DFT results

Task: estimate the rev-vdW-DF2 result for SrZrPd2 (P4/mmm) (-0.5% biaxial strain in the (001) plane).
Answer: lowest Γ-point phonon frequency excluding acoustic modes (imaginary reported as negative) 67.94 cm⁻¹